When a (10-10)-oriented hexagonal FePt<sub>6</sub>V<sub>2</sub> surface (P-62m) (12.7 Å thin film) is calculated with SevenNet-0 (machine-learned potential) (remark: not the ground state), the surface formation energy is 1.51 J/m^2.